the reaction Mo(OH)⁺(g) → Mo⁺(g) + OH(g) was studied in ωB97M-V//ωB97X-D3(BJ) (remark: not checked against measurements), where its dissociation energy at 0 K equals 3.14 eV.
Within r2SCAN meta-GGA, zirconium carbide [Fm-3m] is found to have a bulk modulus (uniform strain with no internal relaxation) of 230 GPa.
A surface Al atom (bonded to 5 O, and to O of the adsorbate; 2.0 Å below the adsorbate-free surface's top heavy atom) beside intact adsorbed hexafluoroacetylacetone (enol) on non-crystalline Al2O3 carrying 7.2 OH per nm² of surface (θ = 0.90 nm⁻²) was studied in PBEsol ΔSCF on r2SCAN+rVV10 geometries (remark: its lab check passed, but had no case like this; one small patch, and a learned potential made the glass; the surface is metastable, as it has a lower form; its calibration, in a metal, may not carry over), where its core-level Al 2p3/2 binding energy (from the vacuum level of the adsorbate-free surface, calibrated to one measured line) equals 79.64 eV.
Within r2SCAN meta-GGA, an In atom (bonded to 6 O; 3.37 Å from the defect) at an O vacancy holding one H (charge -1; as H on metal; the missing O was bonded to 1 In, 1 Ga and 1 Zn; nearest metals Zn at 1.8 Å, In at 2.4 Å, Ga at 2.8 Å, In at 2.9 Å and Zn at 3.0 Å) in InGaZnO4 (amorphous, low density, 5.53 g/cm³) (remark: not checked against measurements; a learned potential made the glass; metals trap two of the electrons, and in HSE06 such forms are almost never as stable as charge +1; includes a lasting rearrangement of the glass; without the cell's charged background, about 0.2 eV higher per unit of positive charge; with the core hole its sign may differ) is found to have an initial-state In 1s binding-energy shift (relative to its element's mean in the defect-free film) of -0.14 eV and an initial-state In 1s binding-energy shift (relative to the same atom without the defect) of 0.09 eV.
Within DFT-LDA, w-Ga0.75Sc0.25N:B with B at 16.7% of cation sites (zero stress, one Ga28Sc12B8N48 SQS supercell, coherent switching path through the planar layered-hexagonal structure) (remark: not checked against measurements) is found to have a switching barrier of 249.3 meV per formula unit and an energy of the reversed state relative to the start, with the dopants left in place of -13.3 meV per formula unit.
Within harmonic transition-state theory on RPBE//rev-vdW-DF2, the reaction SiH2Cl2* → SiH2Cl* + Cl* on Ni/Si-terminated NiSi(111) precovered with 1.9 acac per nm² (1.54 nm² cell, acac: acetylacetonate) is found to have a log10 of the backward rate constant in s⁻¹ (300 °C, per site at unit coverages) of 1.7 and a log10 of the reaction probability per collision from the gas (300 °C, if the layer doesn't block it) of -11.0.
Within HSE06 hybrid DFT, interstitial H near the interface of Si4O5N2 on Si(001) (0.5 Å into the Si from interface 2, bonded to 1 N at charge +1, bonded to 1 Si at charge -1) (remark: one site in one model) is found to have a net spin moment (charge state -1) of 0.00 μB, a length of the H atom's shortest bond, to Si (charge state -1) of 1.62 Å and an intrinsic atomic orbital (IAO) charge of the H atom (charge state -1) of -0.25 e.
Within r2SCAN+rVV10, the reaction OH* + H2 → H* + H2O on amorphous MoO3 with 4.1 OH per nm² (a model of molybdenum's native oxide) (1.46 nm² cell) (remark: not checked against measurements; one patch of a glass that a learned potential made) is found to have a reaction energy (from the separated reactants to the adsorbed products) of 1.03 eV.
adsorbed atomic Si on the Si-terminated surface of (011)-oriented C54 TiSi2 (top atoms shifted to the lowest form found in the cut's own cell, with a the shortest axis and c the longest) was studied in RPBE + transition-state theory with r2SCAN vibrations (remark: the same calculation in r2SCAN missed its lab check on pure metals' adatoms; its lowest form is Si vacancy plus 2 × Si adatom; a lower path may exist; this form of the face wouldn't be stable in equilibrium), where its log10 of the defect's own diffusion coefficient in cm²/s at 300 °C (across [-100]) equals -9.7.
A freestanding NW (wire axis ∥ [100], D = 0.79 nm) of nickel monoaluminide [Pm-3m] (wire stoichiometry Al6Ni6, 12 atoms in the 1D unit cell) was studied in r2SCAN meta-GGA (remark: magnetic here, unlike the bulk, perhaps spuriously; functionals differ widely on its moments; its moments gain little, and may vanish with more k-points), where its density of states at the Fermi level equals 0.557 states/(eV atom).
Within LAK + Boltzmann transport with a constant mean free path, C14 Laves phase Na2Ba [P63/mmc] (r2SCAN-relaxed structure) (remark: not checked against measurements; a lower, magnetic state may exist) is found to have a transverse orbital magnetoresistance Δρ/ρ (averaged over three axes, with field times mean free path at 100 T nm) of 6.4 %, a transverse orbital magnetoresistance Δρ/ρ (averaged over three axes, with field times mean free path at 1000 T nm) of 110 %, a longitudinal orbital magnetoresistance Δρ/ρ (averaged over three axes, with field times mean free path at 100 T nm) of 2.4 % and a longitudinal orbital magnetoresistance Δρ/ρ (averaged over three axes, with field times mean free path at 1000 T nm) of 24 %.
the transition state of the gas-phase abstraction SiH2Cl2 + NH2 → SiHCl2 + NH3 (doublet path) was studied in ωB97X-D3(BJ), where its magnitude of the imaginary frequency equals 999 cm-1, its Si-N distance (additional bond between the two reactants) equals 3.01 Å, its Si-N Mayer bond order (additional bond between the two reactants) equals 0.14, its total Hirshfeld charge on the first reactant's atoms equals 0.02 e and its net spin population on the first reactant's atoms equals 0.32.
Within DFT-LDA, the antipolar Pbca phase of Hf0.75Zr0.25O2 (fully relaxed, single Hf24Zr8O64 SQS) is found to have a shortest edge of the pseudocubic cell of 4.958 Å, a middle edge of the pseudocubic cell of 5.009 Å and a longest edge of the pseudocubic cell of 5.185 Å.
The reaction Mo(CO)6 → Mo(CO)5* + CO* at a full inhibitor layer of pivalic acid (bound by tBuCOOH → C5H9O* + O* + ½ H2; 2.6 per nm²) on clean (110) surface of molybdenum (lateral cell area 1.54 nm², under 10 Pa of gas) was studied in transition-state theory on r2SCAN+rVV10 (remark: not checked against measurements; with estimated vibrations), where its log10 of the net rate per site in s⁻¹, ignoring competing reactions (150 °C) equals -28.0, its log10 of the net rate per site in s⁻¹, ignoring competing reactions (250 °C) equals -23.4 and its log10 of the net rate per site in s⁻¹, ignoring competing reactions (350 °C) equals -20.2.
Within PBE0-D3(BJ), gaseous W(NH2)5 is found to have a dipole moment of 0.22 D, a HOMO energy of -5.32 eV, a calculated HOMO-LUMO gap of 3.99 eV, a zero-point energy of 336.5 kJ/mol, a standard entropy at 298 K of 415 J/(mol K) and a harmonic wavenumber of the strongest infrared band of 578 cm-1.
the second transition state in the aqueous oxidation of the Ge-Si bond of Ge(OH)2F-SiH3 (a cluster model of SiGe) by H2O2 (3 further explicit waters, etchant at 1 mol/L, multistep oxidation; at this point: Ge-Si breaks and H transfer) was studied in ωB97M-V/SMD//B3LYP-D4, where its Ge-Si Wiberg bond order (bond to the leaving group) equals 0.39, its intrinsic atomic orbital charge on the central Ge equals 1.01 e and its intrinsic atomic orbital charge on the leaving Si equals 0.83 e.